- α-cristobalite SiO2(101) with 2.4 OSiMe3 and 2.4 OH per nm², surface C atom (bonded to 3 H, and to Cl of the adsorbate; 1.3 Å below the adsorbate-free surface's top heavy atom) beside reacted Cl2 (split into CH3Cl (with CH3 from the slab, with no bond to the surface) and Cl (on Si)), coverage 0.61 per nm²: HSE06 ΔSCF on r2SCAN+rVV10 geometries (remark: its lab check passed, but had no case like this; one of several forms of this termination; other products may be lower) C 1s binding energy (referenced to the vacuum level of the adsorbate-free surface, calibrated to one measured line) 291.00 eV